Compound & Symmetry & Case & Method & Strain energy Es [meV per atom] & Average of the two in-plane principal stresses (tension taken as positive) [GPa] \\
\hline
MoSSe & P-6m2 & +1.5% biaxial strain in the (0001) plane, other dimensions held & LDA & 6.500 & 3.804 \\